Simulation summary

formula & symmetry & system & theory & remark & substitution energy [eV] \\
\hline
MoPtSe3Te & P3m1, trigonal & tellurium-site bismuth, 1 in 4 & r2SCAN+rVV10 & doubtful: it includes the strain energy of another functional's geometry & 1.08 \\
RuLaSi & P4/nmm, tetragonal & ruthenium-site nickel, 1 in 8 & SCAN & doubtful: it includes the strain energy of another functional's geometry & 0.40 \\
ordered Ga0.8Al0.2P0.4As0.6 & Cm, monoclinic & arsenic-site germanium (site 2 of 3), 1 in 9 & PBEsol+D3 & doubtful: it includes the strain energy of another functional's geometry & 1.12 \\
ordered Cd0.5Mg0.5BrI & Pmm2, orthorhombic & iodine-site tellurium (next to 2 Cd), 1 in 8 & PBE & doubtful: it includes the strain energy of another functional's geometry & 1.62 \\
rutile iridium oxide & - & iridium-site tungsten, 1 in 8 & r2SCAN & doubtful & -3.77 \\
LiF2H & R-3m, rhombohedral & fluorine-site sulfur, 1 in 16 & PBE & - & 6.40 \\
SnSi7 & P-43m & Ga substituting for Si (next to 3 Si and 1 Sn), 1 in 28 & PET-OMAD-S (machine-learned potential) & - & 0.14 \\
Au5Sn & R32 & Zn substituting for Sn, 1 in 4 & LDA & doubtful & 0.06 \\
Cu2Mg & R-3m, rhombohedral & magnesium-site cadmium, under -1.5% of biaxial strain in the (111) plane, 1 in 8 & PBEsol & - & 0.27 \\
cadmium thioaluminate (CdAl2S4) & I41/amd, tetragonal & sulfur-site selenium, 1 in 16 & MS2 & doubtful: it includes the strain energy of another functional's geometry & 0.52 \\
ordered W0.5Mo0.5Te2 & P-6m2, hexagonal & tellurium-site chlorine (next to 3 Mo), 1 in 16 & MS2 & doubtful: it includes the strain energy of another functional's geometry & 0.17 \\
Li3PSeS3 & Cm, monoclinic & selenium-site bromine, 1 in 8 & LDA & - & -0.24 \\
zinc-blende aluminum phosphide & - & aluminum-site gallium, 1 in 16 & LDA & doubtful: it includes the strain energy of another functional's geometry & 0.44 \\
PbNbO3 & Pm-3m & Al substituting for Pb, 1 in 8 & r2SCAN & doubtful & 0.50 \\
MgPd5P & P4/mmm & Cu substituting for Mg, 1 in 4 & PET-OMat-S (machine-learned potential) & - & 1.91 \\
ordered Zr0.5Ti0.5As & P-6m2, hexagonal & arsenic-site tin (next to 6 Zr), 1 in 16 & WC & doubtful: it includes the strain energy of another functional's geometry & 1.82 \\
ordered Sn0.375Si0.625 & R3m, rhombohedral & silicon-site phosphorus (site 4 of 5), under +1.6% of biaxial strain in the (0001) plane, 1 in 20 & PET-OMat-S (machine-learned potential) & - & 0.29 \\
InTlP2 & Cm, monoclinic & indium-site germanium, under -2% of biaxial strain in the (11-20) plane ({110} on the underlying cubic axes), 1 in 9 & r2SCAN & - & 1.37 \\
ordered Mg0.25Zn0.75O & P3m1, trigonal & magnesium-site cadmium, 1 in 4 & PET-OMat-S (machine-learned potential) & - & 3.51 \\
ordered Mg0.875Zn0.125O & P2/m, monoclinic & oxygen-site arsenic (site 4 of 4), 1 in 16 & r2SCAN+D3(BJ) & doubtful: it includes the strain energy of another functional's geometry & 11.15 \\
Si3C & P-4m2 & P substituting for C, 1 in 8 & PBE & - & -1.10 \\
GaScIn2O6 & R3, rhombohedral & indium-site mercury (site 2 of 2), 1 in 8 & SevenNet-l3i5+D3(BJ) (machine-learned potential) & - & 3.73 \\
SnPdTh & F-43m, cubic & thorium-site zirconium, 1 in 8 & r2SCAN & - & 0.65 \\
δ-titanium nitride & - & nitrogen-site sulfur, 1 in 16 & PBEsol & - & 3.02 \\
ordered In0.25Ga0.75S & P3m1, trigonal & sulfur-site chlorine (site 2 of 4), 1 in 16 & PBE+D3(BJ) & - & 0.54 \\
Sn3PtSe8 & P2/m & Nb substituting for Sn (site 3 of 3), 1 in 6 & r2SCAN+rVV10 & doubtful: it includes the strain energy of another functional's geometry & -0.83 \\
Cu4RbS3 & P4/mmm, tetragonal & sulfur-site tellurium (8-fold site), 1 in 12 & MACE-MPA-0 (machine-learned potential) & - & 0.23 \\
trigonal Se & P3221 & Sb substituting for Se, 1 in 27 & r2SCAN+rVV10 & doubtful: it includes the strain energy of another functional's geometry & -0.16 \\
ordered Cd0.5Zn0.5S0.5Se0.5 & P3m1, trigonal & sulfur-site tellurium, 1 in 9 & PBEsol & - & 0.51 \\
CuPt-ordered In0.5Al0.5P & - & indium-site silicon, 1 in 7 & PBEsol & doubtful: it includes the strain energy of another functional's geometry & 0.66 \\
Bi2MnSe2Te2 & P1, triclinic & selenium-site arsenic (next to 3 Bi), 1 in 8 & r2SCAN+rVV10 & doubtful: it includes the strain energy of another functional's geometry & 1.29 \\
Si3Ge3N8 & Cc & C substituting for N (site 4 of 8), 1 in 16 & PBEsol & - & 3.19 \\